Simulation summary

Compound & Symmetry & System & Functional & Remark & 3D migration energy barrier Em without zero-point correction [eV] & Energy barrier to diffusion in 3D with zero-point vibrational energy from r2SCAN [eV] \\
\hline
TiSi & Pnma & B migration by the interstitial mechanism & r2SCAN+rVV10 on rescaled r2SCAN geometries & not checked against measurements & 2.05 & 2.03 \\